Simulation summary

Ca2H3Br in P-3m1
functional: DFT (r2SCAN)
modulus of rigidity (G): 29.1 GPa
Young's modulus: 71.8 GPa
Poisson coefficient: 0.23
mass density: 3.01 g/cm^3
bulk modulus of elasticity: 44.7 GPa
Ranganathan–Ostoja-Starzewski anisotropy index: 0.48

C20H14BN in P2_1
functional: r2SCAN+rVV10
per-atom electron population of the occupied C(2p) states: 2.9
VBM-referenced center of mass of the occupied C 2p partial DOS: -5.12 eV
per-atom electron population of the occupied H(1s) states: 0.7
VBM-referenced center of mass of the occupied H 1s partial DOS: -6.30 eV
per-atom electron population of the occupied B(2p) states: 1.8
VBM-referenced center of mass of the occupied B 2p partial DOS: -4.31 eV

Cu2MgAlS4 in I-42m
functional: DFT (r2SCAN)
width of the hyperbolic region: 0.24 eV
average interband dielectric loss factor ε″ over the 800–2500 nm band: 3.2

AlK2H4F in P4/mmm
functional: r2SCAN with spin–orbit coupling
energy separation of the spin-split valence bands: 0.00 meV
spin-splitting parameter α of the valence band: 0.00 eV Å
conduction-band spin splitting Δ_c: 0.00 meV
conduction band spin splitting parameter α_c: 0.00 eV Å

AuLaOSe in Cmme
functional: hybrid DFT (HSE06)
calculated minimum direct band gap: 1.86 eV
calculated E_gap with SO coupling: 1.45 eV
calculated lowest direct bandgap including spin-orbit interaction: 1.72 eV

PtMnLi2O6 in C2
functional: DFT (r2SCAN)
Mn–O nearest-neighbor distance: 1.87 angstrom
Pt–O nearest-neighbor distance: 1.95 angstrom
Li–O nearest-neighbor distance: 2.05 angstrom

Hf4AgAu in P4/mmm
functional: DFT (r2SCAN)
remark: metallic, and in good metals electrons carry most of the heat
B/G ratio: 2.12
longitudinal elastic wave velocity (v_l): 3.93 km/s
shear wave velocity: 2.11 km/s
mean sound velocity v_m: 2.36 km/s
T_D: 257 K
minimum lattice contribution to the thermal conductivity: 0.61 W m-1 K-1

ZnPbRb2O4 in I-4
functional: DFT (r2SCAN)
ΔH_f: -1.39 eV/atom

Np2LaK3Te6 in C2/m
functional: r2SCAN+rVV10
hole effective mass at 13° from the a axis: 0.43 m0
hole effective mass at 13° from the c* axis: 1.8 m0
hole effective mass along the b axis: 1.9 m0

Nb3Ta2Ti2 in C2/m
functional: DFT (r2SCAN)
per-atom electron population of the occupied Ti(3d) states: 2.8
DOS-weighted average of E − E_F over occupied Ti 3d states: -1.21 eV
per-atom electron population of the occupied Ta(5d) states: 4.0
DOS-weighted average of E − E_F over occupied Ta 5d states: -1.67 eV
per-atom electron population of the occupied Nb(4d) states: 4.4
DOS-weighted average of E − E_F over occupied Nb 4d states: -1.61 eV

Np3CeCs2O12 in R-3m
functional: r2SCAN+U
per-atom electron population of the occupied Cs(5p) states: 6.0
VBM-referenced center of mass of the occupied Cs 5p partial DOS: -6.62 eV
per-atom electron population of the occupied Ce(5d) states: 1.3
VBM-referenced center of mass of the occupied Ce 5d partial DOS: -2.74 eV
per-atom electron population of the occupied Ce(4f) states: 0.8
VBM-referenced center of mass of the occupied Ce 4f partial DOS: -1.30 eV

La2PtCu3Sn4 in P-4m2
functional: DFT (r2SCAN)
absorption cross section per unit volume of a small sphere in water from 400 to 700 nm: 18 μm²/μm³
absorption cross section per unit volume of a small sphere in water from 700 to 1350 nm: 6.7 μm²/μm³

AlRuSc4 in C2/c
functional: DFT (r2SCAN)
Sc–Ru nearest-neighbor distance: 2.59 angstrom
Sc–Al nearest-neighbor distance: 2.94 angstrom

ZnPdLa in Pnma
functional: DFT (r2SCAN)
electronic DOS at the Fermi energy: 0.75 per eV per atom

Y2Mg2Ru in I4/mmm
functional: DFT (r2SCAN)
highest zero-field quadrupole resonance frequency of the Ru nuclei: 18.3 MHz

TlBe2Hf2 in Cmmm
functional: DFT (r2SCAN)
plasma frequency: 3.76 eV
rms Fermi velocity ⟨v_F²⟩^(1/2): 4.57 ×10⁵ m/s
resistivity–mean free path product (ρλ): 17.2 ×10⁻¹⁶ Ω m²
smallest principal plasma frequency: 2.80 eV
maximum plasma frequency: 4.71 eV
ρ_0λ along the best axis: 12.5 ×10⁻¹⁶ Ω m²